DFT results

Q: What does r²SCAN+rVV10 give for the ligand transfer F* + SiHCl(CH3)2 → Cl* + SiHF(CH3)2, which hands Cl to a top Ga atom (originally bonded to 5 F) on GaF3 in the amorphous phase (surface area of 1.39 nm² per cell) (remark: one site of one small amorphous model)?
A: The Cl-Ga distance at the transition state (a bond that the reaction forms) is 2.24 Å, the Si-F distance at the transition state (a bond that the reaction forms) is 2.02 Å, the Si-Cl distance at the transition state (a bond that the reaction breaks) is 2.43 Å, the F-Ga distance at the transition state (a bond that the reaction breaks) is 1.86 Å and the lower bound on the transition state's imaginary frequency is 129 cm-1.